DFT results

Q: What does DFT-HSE06 give for an O vacancy with added 2 H near the interface of amorphous Al2O3 on amorphous InGaZn4O7 (1.9 Å into the amorphous Al2O3 from interface 1) (remark: one site in one model; the passivant doesn't stay bonded at the defect; its depth differs with its charge; this method missed its lab check)?
A: The defect level (+4/+2) above EV of a-InGaZn4O7 is 2.39 eV.

Q: What does DFT-r2SCAN give for an O vacancy next to 2 substitutional N on 2 neighboring O sites, near the interface of amorphous HfO2 on amorphous InGaZn4O7 (0.6 Å into the a-InGaZn4O7 from interface 1) (remark: one site in one model; a metastable level in HSE06; the glass itself may hold the carrier; includes a wider rearrangement of the stack; the same calculation in HSE06 missed its lab check)?
A: The defect level (+1/0) above EV of a-InGaZn4O7 is 0.73 eV.